Q: What does DFT (r2SCAN) give for tetragonal Nb5Au2 (I4/mmm)?
A: The density of states at the Fermi level with spin-orbit coupling is 0.93 per eV per atom.